DFT results

r²SCAN gives Sc at the Σ17 (530)[001] symmetric tilt grain boundary in bcc Mo (substituting for Mo 1.9 Å from the boundary plane, one solute atom per 0.87 nm²) (remark: this method missed its lab check) a segregation energy from a substitutional site in bulk Mo (negative if bound) of -0.33 eV.